DFT results

Au substituting for Ag (next to 11 Ag and 1 Al) in Ag6Al [C2/m] (1 in 24) was studied in PET-OMAD-S (machine-learned potential), where its substitution energy equals -0.20 eV.

Within mBEEF, an Ag-for-Pt substitution in trigonal Hf6PtGe2 [P31m] (1 out of 6) (remark: doubtful: it includes the strain energy of another functional's geometry) is found to have a substitution energy of 2.97 eV.

Within WC, a Ga-for-Sn substitution (site 1 of 2) in trigonal Au4Ag5InSn2 [P3m1] (1 out of 8) (remark: doubtful: it includes the strain energy of another functional's geometry) is found to have a substitution energy of -0.42 eV.

Sc substituting for Hf in YHfGe [P4/nmm] (1 in 8) was studied in HSE06, where its substitution energy equals -0.20 eV.